DFT results

| crystal | functional | formation energy with respect to the atom in crystalline silicon [eV] | site energy difference (final site minus initial site) [eV] |
|---|---|---|---|
| Si atom jump along Si(0)–Si(2+)–O (entry 28, d(Si–Si) = 2.46 Å, θ(Si–O–Si) = 136°) in Si(111)/SiO2 interface model A | PET-MAD (a learned potential) | 2.28 | 0.756 |